First-principles data

According to DFT (r2SCAN), Ca3Ga3Si2 (Cmcm) has an Im ε$_{inter}$ at ħω = 0.5 eV of 18, an Im ε$_{inter}$ at ħω = 0.75 eV of 22, an Im ε$_{inter}$ at ħω = 1 eV of 18, an Im ε$_{inter}$ at ħω = 1.25 eV of 20, an Im ε$_{inter}$ at ħω = 1.5 eV of 16 and an Im ε$_{inter}$ at ħω = 2 eV of 15.

According to DFT (r2SCAN), La6RuGe2 (P-62m) has an Im ε$_{inter}$ at ħω = 0.5 eV of 79, an Im ε$_{inter}$ at ħω = 0.75 eV of 55, an Im ε$_{inter}$ at ħω = 1 eV of 39, an Im ε$_{inter}$ at ħω = 1.25 eV of 25, an Im ε$_{inter}$ at ħω = 1.5 eV of 19 and an Im ε$_{inter}$ at ħω = 2 eV of 22.